{"compound": "amorphous HfO2 with 6.7×10¹⁴ OH/cm²", "system": "reaction [C4H9S]* + Hf(OtBu)4 → OtBu* + [C4H9S]Hf(OtBu)3 (Hf(OtBu)4 = tetrakis(tert-butoxo)hafnium) at a full inhibitor layer of butanethiol (bound by BuSH + OH* → C4H9S* + H2O; 3.3 per nm²), 1.19 nm² surface unit cell", "method": "rev-vdW-DF2//r2SCAN+rVV10", "remark": "not checked against measurements; one patch of a glass that a learned potential made; the separated products may be too high", "reaction energy between isolated reactants and isolated products [eV]": 0.37}